Calculated properties

| crystal | space group | system | functional | remark | result | measured |
|---|---|---|---|---|---|---|
| orthorhombic Hf3Co6B3Si2Ge | Fmm2, #42 | - | r²SCAN | - | near-Fermi-level density of states (DOS, window half-width ≈ 0.4 eV) 0.436 states/eV per atom; ΔE_mix vs. I4mm HfCo2BSi and I4mm HfCo2BGe 2.992 meV/atom | - |
| monoclinic ordered InP0.25As0.75(010) slab | Cm, #8 | 4.3-Å-thick slab | LDA | - | electron affinity χ 3.67 eV | - |
| triclinic ordered Cd0.5Zn0.5Te | P1, #1 | neutral V_Cd defect (site 4 of 4), supercell size: 32 atoms, reference: pure elements | r2SCAN+D4 | doubtful: it includes the strain energy of another functional's geometry | E_f 2.87 eV | - |
| SrHOBr | P63mc | (11-20) surface, 4.1 Å film | PBEsol | - | surface energy per unit area 0.41 J m⁻² | - |
| tetragonal TiNbCN(110) slab | I41md, #109 | 9.2-Å-thick slab | PBEsol | - | near-Fermi-level density of states (DOS, window half-width ≈ 0.2 eV) 0.306 states/eV per atom | - |
| hexagonal Sc3IrRh2Sn3(10-10) slab | P-62m, #189 | 12.8-Å-thick slab | HSE06 | - | calculated E_g 0.00 eV | - |
| monoclinic LaPdGa2Si | C2, #5 | In_Si defect, 1 out of 5 | HSE06 | - | energy of substitution 0.43 eV | - |
| LaCu2Au | Cmcm | - | r²SCAN | - | K_0 81 GPa | - |
| monoclinic Ti8Ir2Ga(110) slab | C2/m, #12 | 8.2-Å-thick slab | PBEsol | - | work function 3.52 eV | - |
| Mg2V2O7 | C2/c | Au substituting for Mg, 1 in 8 | GAM | - | calculated highest occupied to lowest unoccupied eigenvalue gap 0.520 eV | - |
| rhombohedral Ga2AlB2As5 | R3m, #160 | - | PET-OMAD-S (machine-learned potential) | - | formation energy per atom -0.04 eV per atom | - |
| monoclinic Sr2Sn3O8(110) slab | C2/m, #12 | 11.1-Å-thick slab | HSE06 | - | calculated smallest valence-to-conduction band gap at the same k-point 3.675 eV | - |
| tetragonal PtNi2Cu3Al6 | I4mm, #107 | In_Al defect (next to 6 Al, 2 Cu, 4 Ni and 2 Pt), In doping level: 4.17% | PBEsol | - | length of lattice vector a 4.187 angstrom; lattice constant c 17.65 angstrom; average distance from the dopant site to its 14 nearest neighbors 2.799 angstrom; ΔV_atom/V_atom 1.243 % | - |
| Hf3Zn2 | P4/mmm | (101) surface, 9.5 Å film | HSE06 | - | work function 3.98 eV | - |
| monoclinic InTe | C2/m, #12 | neutral V_In defect (site 1 of 3), 36 atoms/cell | TASK | doubtful | total spin moment per cell 0.500 μB; largest atomic spin magnetic moment 0.070 μB | - |
| Sn2GeS2Se4 | - | Bi_Sn defect in a sheet, Bi doping level: 7.14% | HISS | - | VBM depth below vacuum 6.67 eV | - |
| LaFeAl4 | Pmma | (001) surface, 6.9 Å film | r²SCAN | - | net magnetic moment μ 0.37 Bohr magnetons per atom | - |
| orthorhombic ordered In0.6Ga0.4P0.2Sb0.8(100) slab | Imm2, #44 | 8.8-Å-thick slab | LDA | - | electron affinity χ 4.13 eV | - |
| cubic TiNb3CN3 | Pm-3m, #221 | S_C defect, 1 out of 4 | r²SCAN | - | length of lattice vector a 4.447 angstrom; average distance from the dopant site to its 6 nearest neighbors 2.460 angstrom; ΔV_atom/V_atom 3.768 % | - |
| rhombohedral Ba2AuP(11-20) slab | R-3m, #166 | 4.6-Å-thick slab | HSEsol+SOC | - | calculated E_g 1.59 eV | - |
| monoclinic LiHSe | Cc, #9 | neutral V_H defect, supercell size: 72 atoms, reference: pure elements | PBEsol | - | E_f 1.18 eV | - |
| cubic MgTaRuIr | F-43m, #216 | Al_Mg defect, 1 out of 8 | SevenNet-0 (machine-learned potential) | - | energy of substitution -1.13 eV | - |
| rhombohedral Ti4TaRu3Cu2 | R3m, #160 | - | PBEsol | - | volume 14.4 Å^3/atom | - |
| monoclinic Cd5Zn2Se7 | Cm, #8 | As_Se defect (site 1 of 7), 1 out of 21 | r2SCAN+D3(BJ) | doubtful: it includes the strain energy of another functional's geometry | energy of substitution 2.19 eV | - |
| cubic Co21B6Sn2 | Fm-3m, #225 | - | PBEsol | - | length of lattice vector a 10.43 angstrom | a = 10.601 Å (Cr23C6 type (tau)) |
| Hf2Zr2S7Se | Cm | - | PET-OMAD-S+D3(BJ) (machine-learned potential) | - | formation energy per atom -1.66 eV per atom | - |
| tetragonal ordered Sn0.5Si0.25Ge0.25O2 | I-4m2, #119 | - | SevenNet-0 (machine-learned potential) | - | K_0 184 GPa | - |
| cubic WRh3(111) slab | Pm-3m, #221 | 11.0-Å-thick slab | r2SCAN+SOC | doubtful: it includes the strain energy of another functional's geometry | surface energy per unit area 2.39 J m⁻² | - |
| monoclinic ordered Hg0.6Zn0.4Te(100) slab | C2, #5 | 5.0-Å-thick slab | HISS | - | calculated smallest valence-to-conduction band gap at the same k-point 2.886 eV | - |
| monoclinic Ta4Mo3(100) slab | C2/m, #12 | 5.1-Å-thick slab | WC | - | near-Fermi-level density of states (DOS, window half-width ≈ 0.2 eV) 1.115 states/eV per atom | - |
| MnPt2Sn4 | R-3m | (10-11) surface, 11.1 Å film | HSE06 | - | work function 4.27 eV | - |
| Na4Y2ScInSe8 | C2/m | - | HSE06 | - | calculated E_g 1.38 eV | - |